Calculated properties

Ga2MnSc8 (Immm); DFT-r2SCAN; plasma energy 1.20 eV; root-mean-square Fermi velocity 1.49 ×10⁵ m/s; ρ·λ 56.8 ×10⁻¹⁶ Ω m²; min. plasma freq. 0.77 eV; ωp,max 1.38 eV; resistivity–mean free path product along the best axis 39.2 ×10⁻¹⁶ Ω m²
Pd4CaAs2 (P42/mnm); DFT-r2SCAN; plasma energy 3.66 eV; root-mean-square Fermi velocity 4.37 ×10⁵ m/s; ρ·λ 17.4 ×10⁻¹⁶ Ω m²; min. plasma freq. 3.30 eV; ωp,max 4.30 eV; resistivity–mean free path product along the best axis 13.8 ×10⁻¹⁶ Ω m²
Y4SnCSb (Cmcm); DFT-r2SCAN; plasma energy 2.36 eV; root-mean-square Fermi velocity 3.11 ×10⁵ m/s; ρ·λ 29.6 ×10⁻¹⁶ Ω m²; min. plasma freq. 2.33 eV; ωp,max 2.38 eV; resistivity–mean free path product along the best axis 27.9 ×10⁻¹⁶ Ω m²
PdTe5 (P2/m); r²SCAN+rVV10; plasma energy 5.06 eV; root-mean-square Fermi velocity 8.59 ×10⁵ m/s; ρ·λ 17.5 ×10⁻¹⁶ Ω m²; min. plasma freq. 2.23 eV; ωp,max 6.13 eV; resistivity–mean free path product along the best axis 12.0 ×10⁻¹⁶ Ω m²